Within r2SCAN, Cu3S2 (P-421m) (remark: the magnetic order is undecided) is found to have a maximum local magnetic moment of 0.16 μ_B, a Js of 0.10 T and an absolute DOS spin polarization at EF of 40 %. Within r²SCAN+rVV10, KLiO (Cmce) is found to have a magnetic moment of 0.00 μ_B/atom.